{"compound": "AlSb (F-43m) with C on 1.56% of the Al sites (2.7×10²⁰ cm⁻³)", "system": "periodic array of neutral dopants, at the undoped r2SCAN+rVV10 lattice, no spin-orbit coupling", "method": "LAK on r²SCAN geometries", "remark": "not checked against measurements", "C contribution to the conduction band minimum [%]": 3.2, "energy of the minority-spin conduction band edge relative to the majority-spin edge [eV]": 0.025}